DFT results

I randomly substituted for Ru in Ru (elemental ruthenium) (space group P6₃/mmc, hexagonal) (defect-to-lattice-site ratio 3.1:100) was studied in GGA-PBEsol, where its shortest distance from I to the nearest I equals 3.00 Å, its shortest distance from I to the nearest Ru equals 2.54 Å and its shortest distance from Ru to the nearest Ru equals 2.53 Å.